Computed values

(21-30)-oriented Hf5BSb3 surface (P6_3/mcm, hexagonal); r²SCAN; surface energy γ 1.23 J m-2
(110)-oriented K2HgSnSe4 surface (I-42m, tetragonal); r²SCAN (remark: may be polar); surface energy γ 0.70 J m-2
(20-1)-oriented Sc2Ti2O7 surface (C2/c, monoclinic); r²SCAN; surface energy γ 1.02 J m-2
(100)-oriented MgIn2Te4 surface (I-4, tetragonal); r2SCAN+rVV10; surface energy γ 0.52 J m-2
(111)-oriented LaOS surface (Cmce, orthorhombic); r²SCAN; surface energy γ 0.81 J m-2
(100)-oriented ZrFe3Si2 surface (C2/m, monoclinic); r²SCAN; surface energy γ 2.04 J m-2
(010)-oriented VNi2P3 surface (Pmc2_1, orthorhombic), no spin; r²SCAN; surface energy γ 1.04 J m-2
(111)-oriented Ra2Ge surface (Fm-3m, cubic); r²SCAN; surface energy γ 0.31 J m-2
(112)-oriented ThAgSn2 surface (I4/mmm, tetragonal); r²SCAN; surface energy γ 1.03 J m-2
Ti3Nb2C4 (C2/m), (101) surface; r²SCAN; surface energy γ 2.18 J m-2
(110)-oriented PtS-type PtO surface; r²SCAN; surface energy γ 1.39 J m-2
(110)-oriented Ba6Mg23 surface (Fm-3m, cubic); r²SCAN; surface energy γ 0.64 J m-2